First-principles data

When Sc4GeTe3 (P2/c) is calculated with DFT (r2SCAN), the width of the hyperbolic range of photon energy is 0.00 eV, the chroma C* is 4, the lightness L* is 67, the redness a* is 0.00, the yellowness b* is 4 and the least plasma energy over polarisations is 2.41 eV.
We ran DFT (r2SCAN) on GeSb3Se6 (R3) and found that its width of the hyperbolic range of photon energy is 0.00 eV, its chroma C* is 2, its lightness L* is 72, its redness a* is -1, its yellowness b* is -2 and its least plasma energy over polarisations is 1.14 eV.